Calculated properties

the (20-21) D019 TiCo3 surface was studied in DFT-r2SCAN, where its workfunction equals 4.5 eV.
Within DFT-r2SCAN, the (010) surface of V3CoNi2Si3 in Pnma is found to have a workfunction of 4.6 eV.
The (101) surface of Mn2Co4SiAs in I41/amd was studied in DFT-r2SCAN, where its workfunction equals 4.1 eV.
the (110) D03 Fe3Ga surface was studied in DFT-r2SCAN, where its workfunction equals 4.7 eV.
Within DFT-r2SCAN, the (101) surface of CrTh2N4 in I4/mmm is found to have a workfunction of 3.9 eV.
Within DFT-r2SCAN, the (10-12) hexagonal Fe-Ru compound FeRu surface in P63/mmc is found to have a workfunction of 4.7 eV.
Within DFT-r2SCAN, the (210) surface of CoNiB in Pnma is found to have a workfunction of 5.1 eV.
Within DFT-r2SCAN, the (0001) surface of La2Pd12Si7 in P-3 is found to have a workfunction of 4.0 eV.
Within DFT-r2SCAN, the (130) orthorhombic hafnium tantalum cobalt boride HfTa2CoB3 surface in Cmcm is found to have a workfunction of 4.4 eV.
the (110) cubic cobalt manganese germanide Co2MnGe surface in Fm-3m was studied in DFT-r2SCAN, where its workfunction equals 4.6 eV.
Within DFT-r2SCAN, the (111) tetragonal BaB6O surface in P4/mmm is found to have a workfunction of 3.8 eV.
Within DFT-r2SCAN, the (110) orthorhombic molybdenum manganese carbide MoMn2C surface in Pnma is found to have a workfunction of 4.2 eV.
the (21-30) hexagonal Hf-Nb-Mn compound HfNbMn4 surface in P63mc was studied in DFT-PBEsol, where its workfunction equals 4.1 eV.
Within DFT-r2SCAN, the (112) surface of Cr5Si3 in I4/mcm is found to have a workfunction of 4.1 eV.
the (20-1) monoclinic zirconium platinum silicide Zr4PtSi4 surface in C2/m was studied in DFT-r2SCAN, where its workfunction equals 4.2 eV.
The (21-31) surface of Re3Si in R-3c was studied in DFT-PBEsol, where its workfunction equals 4.8 eV.
Within DFT-PBEsol, the (111) orthorhombic chromium phosphide Cr2P surface in Pnma is found to have a workfunction of 4.5 eV.
Within DFT-r2SCAN, the (10-10) hexagonal U-Ir-Zn compound U2IrZn3 surface in P63/mmc is found to have a workfunction of 3.1 eV.
the (10-11) rhombohedral tungsten rhenium carbide W2Re10C7 surface in R-3m was studied in DFT-r2SCAN, where its workfunction equals 5.0 eV.
the (201) tetragonal Ti-In compound TiIn surface in P4/mmm was studied in DFT-PBEsol, where its workfunction equals 4.0 eV.
Within DFT-r2SCAN, the (100) tetragonal rubidium barium niobium telluride RbBa5Nb2Te10 surface in I422 is found to have a workfunction of 3.4 eV.
the (100) orthorhombic Y-Rh-Au-Hg compound Y2Rh3AuHg2 surface in Pmmm was studied in r2SCAN+rVV10, where its workfunction equals 4.2 eV.
the (116) tetragonal Mg-Au compound MgAu surface in I41/amd was studied in DFT-r2SCAN, where its workfunction equals 4.1 eV.
Within DFT-r2SCAN, the (111) L21 Co2FeGe surface is found to have a workfunction of 4.7 eV.
the (100) tetragonal ruthenium tungsten oxide Ru2WO6 surface in P-421m was studied in DFT-r2SCAN, where its workfunction equals 5.5 eV.
Within DFT-r2SCAN, the (301) tetragonal Mn-Ni-Au compound Mn2NiAu surface in I4/mmm is found to have a workfunction of 4.3 eV.
Within DFT-r2SCAN, the (001) tetragonal CaMn2Ge2H surface in P4/mmm is found to have a workfunction of 3.0 eV.
The (100) surface of V8ReGe in P2/m was studied in DFT-PBEsol, where its workfunction equals 3.9 eV.
Within DFT-r2SCAN, the (10-11) trigonal lithium strontium indium germanide Li4SrIn4Ge4 surface in P-3m1 is found to have a workfunction of 3.9 eV.
Within DFT-r2SCAN, the (110) B2 CoGa surface in Pm-3m is found to have a workfunction of 4.8 eV.
The (112) surface of NiPd2Zn in Fm-3m was studied in DFT-r2SCAN, where its workfunction equals 4.5 eV.
the (111) tetragonal titanium chromium manganese carbide TiCrMnC surface in P4/nmm was studied in DFT-PBEsol, where its workfunction equals 4.3 eV.